PET-OMAD-S (machine-learned potential) predicts that ordered Mg<sub>0.2</sub>Hg<sub>0.8</sub>S<sub>0.2</sub>Te<sub>0.8</sub> (I-4m2, #119) (remark: without LO-TO splitting) has a highest phonon wavenumber at q = 0 (without LO–TO splitting) of 265 cm-1.
PET-OMat-S (machine-learned potential) predicts that YRh2Zn4 (P42/mnm) (remark: without LO-TO splitting) has a highest phonon wavenumber at q = 0 (without LO–TO splitting) of 227 cm-1.
PET-OMat-S (machine-learned potential) gives TaW<sub>2</sub>Mo (F-43m, #216) (remark: without LO-TO splitting) a highest phonon wavenumber at q = 0 (without LO–TO splitting) of 221 cm-1.
rVV10 predicts that Ti2MnTe6 (C2/m) (remark: without LO-TO splitting) has a highest phonon wavenumber at q = 0 (without LO–TO splitting) of 241 cm-1.
DFT-PBEsol predicts that Pt<sub>5</sub>NiGe<sub>4</sub> (Amm2, #38) (remark: without LO-TO splitting) has a highest phonon wavenumber at q = 0 (without LO–TO splitting) of 267 cm-1.
DFT-PBEsol gives Cs<sub>2</sub>ReFBr<sub>5</sub> (I4mm, #107) (remark: not the ground state; without LO-TO splitting) a highest phonon wavenumber at q = 0 (without LO–TO splitting) of 538 cm-1.
EAM (force field) predicts that Ti5MoCu2 (I4/mmm) (remark: without LO-TO splitting) has a highest phonon wavenumber at q = 0 (without LO–TO splitting) of 285 cm-1.
PET-OMAD-S (machine-learned potential) gives ordered Y<sub>2</sub>AgIn<sub>0.5</sub>Ga<sub>0.5</sub> (R-3m, #166) (remark: without LO-TO splitting) a highest phonon wavenumber at q = 0 (without LO–TO splitting) of 155 cm-1.